According to hybrid DFT (HSE06), SrFeTi(PO4)3 (R3c) has a computed VBM–CBM gap of 4.05 eV.